[hybrid DFT (HSE06)] regular Si-Si bond with added 2 F near the interface of SiO2 on relaxed Si0.5Ge0.5(001), within Si₀.₅Ge₀.₅, 0.7 Å from interface no. 2 (remark: one site in one model; shallow levels aren't counted): thermodynamically stable charge state for all Fermi levels in the Si₀.₅Ge₀.₅ gap = 0.00 e